| Compound | Symmetry | System | Functional | Result |
|---|---|---|---|---|
| LiVRhTl | F4̄3m, #216 | in the LiTaRhTl lattice | PET-OMat-S+D3(BJ) (machine-learned potential) | bulk modulus 90 GPa |
| Ni2Cu7Sn3 | Imm2 | - | MACE-MPA-0 (machine-learned potential) | volume 14.0 Å³ per atom |